Simulation summary

When a free-standing (100) film of 5 cation layers cut from cubic (Fm-3m) ZrO2 (bare, held to its symmetry) is calculated with one-shot HSE06 on r2SCAN+rVV10 orbitals and geometries (remark: not checked against measurements; keeps its phase only while its symmetry is held; the k-mesh can miss a band edge), the E_vac − E_VBM averaged over both surfaces is 8.19 eV, the E_vac − E_CBM averaged over both faces is 3.50 eV and the theoretical E_gap (counting any surface states) is 4.69 eV.

We ran r2SCAN on r2SCAN+rVV10 geometries on a C atom (bonded to H and 2 C, and to 2 Ru of the surface; one of 2 alike) of intact adsorbed CoCp2 on bare RuAl(110) surface (adsorption density 1.00 nm⁻²) (remark: partly dissociated, with a bond stretched by over 18%; at best metastable, as a reacted form is lower) and found that its Bader charge on C in the ground state is -0.27 e, its q_Bader(C) with the core hole (hole charge included) is -1.11 e and its ΔN_Bader of the adsorbate (core-hole state minus ground state, overestimates charge transfer) is 0.92.

We ran r²SCAN on vacancy-compensated Eu-doped Pca2₁ Hf0.5Zr0.5O2, Eu on 6.25% of cation sites and vacancies on 1.56% of O sites (zero stress, single Hf15Zr15Eu2O63 SQS, single domain, axis 1 ∥ long axis, axis 3 ∥ P (fluorite reference)) (remark: not checked against measurements) and found that its piezoelectric stress coefficient e33 is -1.37 C m⁻², its piezoelectric stress coefficient e31 is -1.64 C m⁻², its piezoelectric stress coefficient e32 is -1.64 C m⁻², its piezoelectric stress coefficient e15 is -0.27 C m⁻² and its piezoelectric stress coefficient e24 is 0.64 C m⁻².

When tetrakis(dimethylamido)hafnium adsorbed on a full inhibitor layer of butanethiol (bound by BuSH → C4H9* + S* + ½ H2; 2.7 per nm²), less one molecule per cell, on clean W(110) surface (slab cell with a surface area of 1.48 nm²) is calculated with transition-state theory on rev-vdW-DF2//r2SCAN+rVV10 (remark: not checked against measurements; the inhibitors move aside, over an unknown barrier; with estimated vibrations), the log10 of the rate constant for non-dissociative desorption in s⁻¹ at 150 °C is 11.3.

When the reaction MoO2Br2* + B* → MoO2Br* + BBr* on Mo(111) is calculated with harmonic transition-state theory on rev-vdW-DF2 (remark: this method missed its lab check on barriers; only an estimate, as no saddle converged; a reactant or product has no intact minimum), the log10 of the forward rate constant in site⁻¹ s⁻¹ at 200 °C and unit coverages is 2.8, the log10 of the forward rate constant in site⁻¹ s⁻¹ at 300 °C and unit coverages is 4.4 and the log10 of the forward rate constant in site⁻¹ s⁻¹ at 400 °C and unit coverages is 5.6.

When gaseous Al(CF3) (name: (trifluoromethyl)aluminium) is calculated with B2GP-PLYP-D3(BJ)//ωB97X-D3(BJ) (remark: not checked against measurements), the vertical first electron affinity is 0.53 eV, the adiabatic electron affinity EA_ad is 0.61 eV and the vertical electron detachment energy of the anion is 0.66 eV.

We ran r2SCAN+rVV10 on K single atom + V_S(top) + V_S(bottom), nearest pair, in free-standing 1T-SnS2 monolayer (activated state for permeation through the membrane) (remark: the highest hop lies on one face, not in the crossing) and found that its energy cost of deforming the sheet is 1.66 eV.

We ran HSE06 on r2SCAN+rVV10 geometries on NaCl-type GaN with B substituting 4.17% of the cations (0 GPa, Ga46B2N48 quasirandom supercell, single configuration) (remark: this method missed its lab check) and found that its theoretical E_gap (counting any defect levels) is 2.27 eV.

We ran HSE06-D3//r2SCAN+rVV10 on SO2 on the Si(100)-(2×1):H surface, one H on every dimer atom (coverage 0.85 per nm², reacted: 1 of its O on 1 Si, its S on 1 Si, inserted into a surface bond, and in the surface 1 Si-Si bond opened) (remark: not checked against measurements; other products may be lower) and found that its adsorption energy of the reacted state relative to the gas-phase molecule (negative if exothermic) is -0.93 eV.

We ran transition-state theory on HSE06-D3(BJ)//r2SCAN+rVV10 on tricarbonyl(cycloheptatriene)molybdenum adsorbed on methylated a-SiO2 representing SiOCH, with surface densities of 2.8 nm⁻² for Si-CH3 and 1.4 nm⁻² for OH (slab cell with a surface area of 1.45 nm²) (remark: not checked against measurements; one patch of a glass that a learned potential made; the slab may have a lower form) and found that its Arrhenius activation energy of molecular desorption at 250 °C is 0.79 eV, its log10 of the rate constant for non-dissociative desorption in s⁻¹ at 150 °C is 9.1, its log10 of the rate constant for non-dissociative desorption in s⁻¹ at 250 °C is 10.9, its log10 of the rate constant for non-dissociative desorption in s⁻¹ at 350 °C is 12.1 and its log10 of the rate constant for non-dissociative desorption in s⁻¹ at 450 °C is 12.9.

When cobalt disilicide (Fm-3m) (CaF2-type, under pure shear stress on (001) along [100]) is calculated with r²SCAN, the relative volume change at 1.4% shear strain is 0.0 %, the relative volume change at 3.5% shear strain is 0.0 % and the relative volume change at 7% shear strain is 0.1 %.

When the gas-phase dissociative ionization e⁻ + i-Si4H10 → SiH(SiH3)2⁺ + SiH3 + 2 e⁻ is calculated with CCSD(T)//ωB97X-D3(BJ) (remark: not checked against measurements), the thermodynamic threshold (T = 0 K) is 10.53 eV.

When a single Ru adatom on fcc Co(111) is calculated with RPBE, the distance to the closest Co atom at the energetically most favorable site is 2.36 Å, the h_ad at the global-minimum site (zero at the clean surface's outermost atom) is 1.82 Å, the Bader charge q in the most favorable site is -0.10 e, the absolute Hirshfeld spin moment of the adatom at its most stable site is 2.06 μB and the E_hcp − E_fcc is -0.066 eV.

We ran optB88-vdW//rev-vdW-DF2 on RuH(PF2)(PF3)* on Ru(0001) (remark: the same calculation in rev-vdW-DF2 missed its lab check) and found that its formation energy ΔE_f with respect to solid ruthenium and gaseous HF, PH3 and H2 is -5.28 eV.

We ran rev-vdW-DF2 on MoO2Br2_ad on the Si termination of tetragonal MoSi2(112) already bearing O adatoms at an areal density of 12.1 nm⁻² (lateral cell area: 1.24 nm²) (remark: the surface itself rearranges; the layer rearranges into a higher form than its reference, and a lower one may exist; it may split as it lands; the layer has a lower arrangement that the search missed; may include a further rebuilding of the surface) and found that its adsorbate net charge from Bader charge analysis is -0.79 e, its adsorption-induced work function change is -0.39 eV and its highest harmonic wavenumber of the adsorbate is 1002 cm-1.

We ran spin-polarized r2SCAN+rVV10 on geometries relaxed without spin on a shorted capacitor of tetragonal (P4mm) PbZr0.5Ti0.5O3 (001) between RuO2-ended SrRuO3(001) electrodes (17 cation planes thick, ending in PbO, ordered alloy, cubic perovskite SrRuO3 strained to fit the film, abrupt single-domain model) (remark: the same calculation in HSE06 missed its lab check; sensitive to spin) and found that its n-type Schottky barrier with polarisation pointing away from the interface is 2.01 eV, its conduction-band offset from the electrode Fermi level (P toward the interface) is 0.56 eV, its hole Schottky barrier height with polarization pointing away from the interface is 0.82 eV and its E_F − E_V at the interface that the polarisation points towards is 2.26 eV.

When the aqueous cleavage of the Si-Br bond of Si(SiH3)3-Br (a cluster model of silicon after a halogen's etch) by HO2⁻ (keeping its O-O bond) (microsolvated by 3 extra waters, 1 mol/L etchant, associative route) is calculated with LC-ωPBE-D3(BJ)/SMD//B3LYP-D4 (remark: this method missed its lab check; rough, as its top isn't a saddle), the Gibbs free energy of activation ΔG‡ at 25 °C for the greatest climb from the reactants or any previously reached minimum is 35.4 kJ/mol and the log₁₀(k_TST/s⁻¹) per bond (25 °C, [etchant] = 1 M) is 6.6.

When oxygen vacancy near the a-Al2O3/a-InGaZn4O7 interface (a-Al2O3 side, 3.9 Å from interface 2, site with 4 Al nearest neighbors) is calculated with HSE (remark: one site in one model; shallow levels aren't counted; a nearby site is lower; a lower state of another sort isn't counted; a lower structure may be missing), the charge state stable throughout the band gap of amorphous InGaZn4O7 is 2 e.

We ran PBEsol (partly with r2SCAN force constants) + T-matrix and Boltzmann transport on Na(B) in c-boron nitride (q = +1, 3 unpaired spins, without phonon-carrier scattering) (remark: the same calculation in r2SCAN missed its lab check on dopants that give free carriers; the defect's scattering is probably a little low; leaves out scattering by the defect's spin or reorientation; from a small supercell, whose images affect the defect strongly) and found that its lattice heat conductivity for 1 × 10¹⁷ defects per cubic centimetre at 300 K is 864 W m-1 K-1, its κ_L at 300 K with 1 × 10¹⁸ defects/cm³ is 830 W m-1 K-1, its κ_lat(300 K) at a defect concentration of 1×10¹⁹ cm⁻³ is 673 W m-1 K-1, its 300 K lattice thermal conductivity at a defect density of 1E20 cm-3 is 336 W m-1 K-1 and its phonon heat conductivity for 1 × 10²¹ defects per cubic centimeter at 300 K is 98.2 W m-1 K-1.

When a B-on-Zn substitution in GaInZnO₄ (R3m) (ordered model, charge +1, no free-carrier scattering, averaged over directions) is calculated with HSE06 (partly with r2SCAN force constants) + T-matrix and Boltzmann transport (remark: the same calculation in r2SCAN missed its lab check on dopants that give free carriers; the defect's scattering is probably a little low; the real, disordered material conducts heat much less well), the defect concentration n_d that lowers κ_L by 10% at 300 K is 2.2e+19 per cm³ and the defect concentration n_d that lowers κ_L by 50% at 300 K is 5.4e+20 per cm³.

We ran HSE06 + Boltzmann transport with a constant mean free path on La2Pd2In (P4/mbm) (cell and coordinates from the r²SCAN meta-GGA) (remark: not checked against measurements) and found that its transverse ordinary magnetoresistance Δρ/ρ_0 (three-axis mean, B × mean free path = 100 T·nm) is 4.1 %, its transverse ordinary magnetoresistance Δρ/ρ_0 (three-axis mean, B × mean free path = 1000 T·nm) is 81 %, its ordinary (orbital) longitudinal magnetoresistance averaged over three axes at a field–mean-free-path product of 100 T nm is 1.6 % and its ordinary (orbital) longitudinal magnetoresistance averaged over three axes at a field–mean-free-path product of 1000 T nm is 24 %.

When CF3COOH adsorbed on amorphous Al2O3 with 7.2 OH per nm² (coverage 0.90 per nm², intact) is calculated with r2SCAN+rVV10 (remark: one small patch, and a learned potential made the glass; the surface is metastable, as it has a lower form; at best metastable, as a reacted form is lower in r2SCAN+rVV10), the adsorption-induced deformation energy of the surface is 0.48 eV, the E_def(adsorbate) is 0.55 eV, the interaction energy of the deformed adsorbate and surface is -2.43 eV and the E_c^nl contribution to E_ads is -0.36 eV.

We ran optB88-vdW//rev-vdW-DF2 on OH adsorbed on the N-terminated (10-11) surface of ε-TaN (remark: the same calculation in rev-vdW-DF2 missed its lab check) and found that its formation energy referenced to gas-phase H2O and H2 is -2.21 eV.

We ran harmonic transition-state theory on RPBE//rev-vdW-DF2 on the surface reaction N(CH3)2* → CH3NCH2* + H* on the Si-terminated MnP-type RhSi(011) surface (axes b < a < c) and found that its log10(k_f/s⁻¹) at 200 °C is 3.4, its log10(k_f/s⁻¹) at 300 °C is 4.9, its log10(k_f/s⁻¹) at 400 °C is 6.0 and its log10 k_b (s⁻¹ per site, unit coverages) at 300 °C is 9.7.